[r²SCAN] orthorhombic Ga3Fe5 (Cmmm, orthorhombic), (221) face, top layer Ga3Fe5, then Ga3Fe5: tensile surface stress averaged over directions = 3.1 N/m